Calculated properties

monoclinic CdTi(PO4)2 in C2/m, monoclinic; HSE06; calculated E_gap: 3.90 eV
triclinic SrUO2(SeO3)2 in P-1, triclinic; r2SCAN; energy offset between the first and second valence bands: 0.02 eV
MnCo3 in P-6m2; r2SCAN; occupation n_3d per Mn atom: 5.8; occupied Mn 3d band center relative to the Fermi level: -2.36 eV; occupation n_3d per Co atom: 7.8; occupied Co 3d band center relative to the Fermi level: -2.52 eV
orthorhombic YPd5Sn2 in Immm, orthorhombic; r2SCAN; electric field gradient V_zz at Y: 7.48 ×10²¹ V/m²; EFG asymmetry parameter η at the Y site: 0.68; electric field gradient V_zz at Sn: -23.1 ×10²¹ V/m²; EFG asymmetry parameter η at the Sn site: 0.03
orthorhombic Ag7Zn2InSb2 in Cmmm, orthorhombic; r2SCAN; silver 4d density of states at the Fermi energy per eV per silver atom: 0.045; zinc 3d density of states at the Fermi energy per eV per zinc atom: 0.010; indium 5s density of states at the Fermi energy per eV per indium atom: 0.11; indium 5p density of states at the Fermi energy per eV per indium atom: 0.41; antimony 5s density of states at the Fermi energy per eV per antimony atom: 0.031; antimony 5p density of states at the Fermi energy per eV per antimony atom: 0.53
monoclinic Zr2O(AsO4)2 in C2/m, monoclinic; r2SCAN; occupation n_4d per Zr atom: 1.7; mean energy of the filled zirconium 4d states measured from the valence band edge: -3.10 eV; occupation n_4s per As atom: 0.5; mean energy of the filled arsenic 4s states measured from the valence band edge: -8.22 eV; occupation n_4p per As atom: 1.1; mean energy of the filled arsenic 4p states measured from the valence band edge: -4.57 eV
triclinic CsPd(SO4)2 in P-1, triclinic; r2SCAN; hole eff. mass (2° from a): 2.6 m_0; valence-band hole effective mass at an angle of 2° to c: 46 m_0
RhPtZnGa in F-43m; r2SCAN; reflectance at a wavelength of 450 nm: 36 %; reflectance at a wavelength of 550 nm: 46 %; reflectance at a wavelength of 633 nm: 51 %; reflectance at a wavelength of 650 nm: 51 %